Simulation summary

Compound, System, Method, Remark, Activation energy for reaction out of the adsorbed state from the Arrhenius equation at 250 °C [eV], Decadic logarithm of the rate coefficient in s⁻¹ for reaction out of the adsorbed state at 250 °C, "log10 kr (reverse reaction, kr in s⁻¹) at 250 °C", log10 of the probability of reaction per gas-surface collision at 250 °C
amorphous SiO2 with 4.1 OH per nm², "reaction [C5H9O2]* + Mo(CO)6 → [C5H9O2]Mo(CO)5* + CO at a full inhibitor layer of pivalic acid (bound by tBuCOOH + OH* → C5H9O2* + H2O; 2.8 per nm²), 1.45 nm² cell, gas at 10 Pa", transition-state theory on optB88-vdW//r2SCAN+rVV10, not checked against measurements; one patch of a glass that a learned potential made; the slab has a lower form; with estimated vibrations, 1.33, -0.1, 9.0, -10.5